Simulation summary

## monoclinic HfO2(-111), initially bare, with O replaced by S at 6.9 per nm², recoil ejection of HfS from the surface, HfS incl. shared ligands, outward surface-normal kick, 4 Hf-S, 1 S-Hf surface bonds, Hf 1.21 Å below the top atom, 1.31 nm² cell, 0 K
DFT-r2SCAN results
remark: not checked against measurements
energy cost of removing a neutral HfS group with both fragment and surface held rigid: 12.96 eV